First-principles data

* melt-quenched amorphous InGaZnO4 (quench rate 270 K/ps), In atom (bonded to 5 O at 2.09 to 2.19 Å), quenched structure 7, no defects: r²SCAN (remark: such values missed their lab check, which had only other elements; a learned potential made the glass) nuclear quadrupole interaction constant C_Q(¹¹⁵In) 219 MHz, asymmetry parameter η of the electric field gradient tensor 0.70
* Sn-alloyed polar Pca2₁ Hf0.5Zr0.5O2 with Sn on 18.8% of cation sites, 0 GPa, Hf13Zr13Sn6O64 quasirandom supercell, single configuration, single domain, 1-axis on the long axis, 3-axis on the polarization vector as defined from cubic fluorite: HSE (remark: not checked against measurements; uncertain, as one strain is very soft) piezoelectric modulus d33 -11.6 pm/V, piezoelectric modulus d31 -48.2 pm/V, piezoelectric modulus d32 2.7 pm/V, piezoelectric modulus d15 -21.6 pm/V, piezoelectric modulus d24 2.2 pm/V
* 0.25 ML O(hcp)/Ru(0001)-(2×2), Si atom (bonded to 4 O) of intact adsorbed Si(OEt)4, θ = 0.99 nm⁻²: r2SCAN on r2SCAN+rVV10 geometries (remark: the hole is probably overscreened in this small cell) final-state Bader charge of Si, including the core-hole charge 3.38 e, core-hole-induced increase in the adsorbate's Bader electron count (overestimates CT) 0.35
* Au (space group Fm-3m), slip by 1/2[1-10] on (110): PBEsol on r2SCAN geometries (remark: not checked against measurements) unstable SFE with out-of-plane relaxation only 392 mJ/m²